At the r2SCAN+rVV10 level, substitutional arsenic on the scandium site (site 1 of 2) in yttrium scandium oxide Y<sub>3</sub>ScO<sub>6</sub> in R-3 (1-in-4 replacement) shows an energy of substitution of 8.09 eV.